Calculations on AuKRbAs in P21/m with SG4 (remark: doubtful: it includes the strain energy of another functional's geometry) yield an E_form of -0.40 eV/atom.
With WC, we obtain for CuIr2Ba in R3m (remark: doubtful: it includes the strain energy of another functional's geometry) an E_form of -0.09 eV/atom.
With PET-MAD-S 1.6 (machine-learned potential), we obtain for ordered WGe0.5Si1.5 in Amm2 an E_form of -0.18 eV/atom.
With r2SCAN, we obtain for ordered Sn0.3Si0.7 in I-4m2 (cell parameters taken from Ge3Si7) (remark: without LO-TO splitting) a highest optical phonon frequency at Γ of 549 1/cm.